Calculated properties

Ti on Si's site near the interface of pseudomorphic Si0.75Ge0.25 on Si(001), 2.1 Å into the Si0.75Ge0.25 from interface 1, at a site bonded to 4 Si
functional: HSE06
remark: one site in one model
vertical CTL from q = -1 to q = 0 with respect to the Si0.75Ge0.25 VBM: 0.59 eV
ionic relaxation energy in charge state 0 after a vertical transition from charge state -1: 0.03 eV
configuration-coordinate difference ΔQ between the 0 and -1 charge states: 0.7 amu^½ Å

a Si vacancy near the interface of HfO2/SiO2 on Si0.75Ge0.25(001) strained to Si, 7.3 Å into the Si0.75Ge0.25 from interface 4, the lower (001) face of Si0.75Ge0.25 against SiO2, at a site bonded to 1 Ge + 3 Si
functional: HSE06
remark: one site in one model; a nearby site is lower; a lower state of another sort isn't counted; includes a wider rearrangement of the stack; the carrier is trapped on other atoms nearby; this method missed its lab check
vertical CTL from q = +1 to q = 0 with respect to the Si0.75Ge0.25 VBM: 0.14 eV
ionic relaxation energy in charge state 0 after a vertical transition from charge state +1: 0.12 eV
vertical CTL from q = 0 to q = +1 with respect to the Si0.75Ge0.25 VBM: -0.10 eV
ionic relaxation energy in charge state +1 after a vertical transition from charge state 0: 0.12 eV
configuration-coordinate difference ΔQ between the +1 and 0 charge states: 2.1 amu^½ Å